When a 2D sheet of Hf1 S2 Te2 V1 [P2/m, No. 10] (2 layers) is calculated with rev-vdW-DF2, the density of states within about 0.2 eV of the Fermi energy is 0.629 states/eV per atom, the spin polarization around the Fermi energy is 62.77 % and the largest local spin magnetic moment μ_spin is 1.231 μB.